{"compound": "GeH", "system": "2D sheet", "method": "HSE06", "ionization potential [eV]": 5.3}
{"compound": "α-cristobalite SiO2", "space_group": "P41212", "system": "(100) surface, 10.1 Å film", "method": "r2SCAN", "ionization potential [eV]": 8.1, "experimental value": "SiO2 (amorphous): ionisation energy 9.4 eV"}